## graphite (C) [P63/mmc], neutral hydrogen interstitial defect, 36-atom cell
B3LYP results
calculated energy separation between the highest filled and lowest empty states: 0.000 eV
total spin magnetic moment of the cell: 1 μ_B
highest spin moment of any atom: 0.080 μ_B

## In2Ga3Sb5 [P1], neutral In vacancy (site 1 of 2), 30-atom cell
HSE03 results
remark: doubtful: the step to a band edge, which was taken from another method's bands, may not hold here
calculated energy separation between the highest filled and lowest empty states: 0.000 eV

## trigonal ordered Sn0.5Ge0.25Si0.25 [P3m1], neutral native germanium interstitial, 32-atom cell
LDA results
calculated energy separation between the highest filled and lowest empty states: 0.000 eV

## trigonal ordered Si0.5Ge0.5 [P3m1], carbon at the germanium position (site 3 of 6), 1 in 18
LDA results
calculated energy separation between the highest filled and lowest empty states: 0.000 eV

## TiSnS4 [P-3m1], neutral H interstitial, under -1.2% of biaxial strain in the (0001) plane, 24-atom cell
LDA results
calculated energy separation between the highest filled and lowest empty states: 0.000 eV

## beta-Si3N4 [P63/m], selenium at the nitrogen position (site 1 of 2), 1 in 16
PBE results
calculated energy separation between the highest filled and lowest empty states: 0.000 eV

## triclinic ordered Sb2Se0.5Te2.5 [P-1], neutral native selenium interstitial, 30-atom cell
PBE results
calculated energy separation between the highest filled and lowest empty states: 0.000 eV

## trigonal SnSi2CGe2 [P3m1], bismuth at the germanium position (next to 3 Si and 1 Sn), 1 in 8
rev-vdW-DF2 results
calculated energy separation between the highest filled and lowest empty states: 0.000 eV

## NiTe2 [Pa-3]
PBE results
calculated energy separation between the highest filled and lowest empty states: 0.000 eV

## Hf3GeO8 [P-43m], Y substituting for Hf, 1 in 6
AM05 results
calculated energy separation between the highest filled and lowest empty states: 0.000 eV

## tetragonal In5N2P2As [I-4m2], tin at the indium position (next to 4 P), 10% Sn
PBEsol results
calculated energy separation between the highest filled and lowest empty states: 0.000 eV

## orthorhombic InGaAsSb [Pmm2]
r²SCAN+rVV10 results
calculated energy separation between the highest filled and lowest empty states: 0.088 eV

## trigonal indium gallium aluminum antimonide InGaAlSb3 [P3m1], neutral antimony vacancy (next to 3 Al and 1 Ga), 24-atom cell
PBE results
calculated energy separation between the highest filled and lowest empty states: 0.000 eV

## cubic palladium telluride PdTe2 [Pa-3], neutral tellurium vacancy, 24-atom cell
LDA results
calculated energy separation between the highest filled and lowest empty states: 0.000 eV

## trigonal Ge2Si [P3m1], arsenic at the silicon position (site 1 of 2), under +4.5% of biaxial strain in the (0001) plane ({111} on the underlying cubic axes), 1 in 8
PW91 results
calculated energy separation between the highest filled and lowest empty states: 0.000 eV

## Al3As2Sb [P3m1], neutral Al-on-Sb antisite, 24-atom cell
LDA results
calculated energy separation between the highest filled and lowest empty states: 0.000 eV

## triclinic Li2Sb2Se3S [P1]
RPBE results
calculated energy separation between the highest filled and lowest empty states: 0.000 eV

## Sn2GeSSe5 [P1], neutral Cu interstitial, 36-atom cell
PBEsol+D3(BJ) results
calculated energy separation between the highest filled and lowest empty states: 0.000 eV

## cubic ordered InSb0.75P0.25 [P-43m], zinc at the indium position, 1 in 16
PBE+D3(BJ) results
calculated energy separation between the highest filled and lowest empty states: 0.000 eV

## trigonal ordered Si0.0625Ge0.9375 [P3m1], neutral germanium vacancy (site 9 of 15), 48-atom cell
AM05 results
calculated energy separation between the highest filled and lowest empty states: 0.000 eV

## 1T-SnSe2, neutral copper interstitial defect, 27-atom cell
PBE+D3(BJ) results
calculated energy separation between the highest filled and lowest empty states: 0.000 eV

## monoclinic Cd3Hg2Se2Te3 [Cm]
HSE06 results
calculated energy separation between the highest filled and lowest empty states: 0.152 eV

## trigonal HfSnS2Se2 [P3m1], antimony at the sulfur position (next to 3 Hf), 1 in 8
r²SCAN+rVV10 results
calculated energy separation between the highest filled and lowest empty states: 0.000 eV

## hexagonal-diamond Ge
WC results
calculated energy separation between the highest filled and lowest empty states: 0.000 eV

## rhombohedral BiSbSeTe2 [R3m]
PBE+D3(BJ) results
calculated energy separation between the highest filled and lowest empty states: 0.195 eV

## monoclinic indium aluminum arsenide In5AlAs6 [Cm], tin at the arsenic position (site 3 of 6), 8.33% Sn
LDA results
calculated energy separation between the highest filled and lowest empty states: 0.000 eV

## zinc-blende CdTe [F-43m], Bi substituting for Te, 1 in 16
r2SCAN results
calculated energy separation between the highest filled and lowest empty states: 0.000 eV

## trigonal TiSn2S3Se3 [P3m1], antimony at the tin position (site 2 of 2), 1 in 8
HSE06 results
calculated energy separation between the highest filled and lowest empty states: 0.000 eV

## orthorhombic TiSiO4 [Pmn21], arsenic at the oxygen position (next to 1 Si and 2 Ti), 12.5% As
BLYP results
calculated energy separation between the highest filled and lowest empty states: 0.000 eV

## Y2Sc3N5 [C2/m], O substituting for N (next to 3 Sc and 3 Y), 1 in 15
PBE results
calculated energy separation between the highest filled and lowest empty states: 0.000 eV

## cubic yttrium rhodium carbide YRh3C [Pm-3m], neutral yttrium vacancy, 40-atom cell
PBE results
calculated energy separation between the highest filled and lowest empty states: 0.000 eV

## trigonal InGa5P2As4 [P3m1]
PBE+D3 results
calculated energy separation between the highest filled and lowest empty states: 0.194 eV